Crystal & Space group & System & Theory & Result \\
\hline
HfZrRh4 & F-43m & - & r2SCAN & E_form -0.64 eV/atom \\
monoclinic NiMg5O6 & C2/m, no. 12 & - & AM05 & maximum site-projected spin moment 1.531 Bohr magnetons \\
ZrAuAl & P63mc & - & HSE06 & near-Fermi-level density of states (DOS, window half-width ≈ 0.2 eV) 0.203 states/eV per atom \\
tetragonal scheelite BiVO4 & I41/a & - & GW (G0W0 from PBEsol) & calculated Eg 3.55 eV \\
hexagonal ScLu3B8 & P6/mmm, no. 191 & -1% biaxial strain in the (11-20) plane & PBEsol & near-Fermi-level density of states (DOS, window half-width ≈ 0.4 eV) 0.285 states/eV per atom; strain-induced change in total energy 3.303 meV atom⁻¹; average in-plane stress (tensile positive) -5.038 GPa \\
orthorhombic ZnMg3Se4 & Amm2, no. 38 & +1% biaxial strain in the (010) plane & WC & calculated direct gap Eg,dir 1.894 eV \\
tetragonal Nb2W2Ge3Si5 & P4mm, no. 99 & - & PBEsol & calculated Eg 0.00 eV \\
triclinic SnIn2Cu3Au3Pd3 & P-1, no. 2 & - & PBEsol & incompressibility 153 GPa \\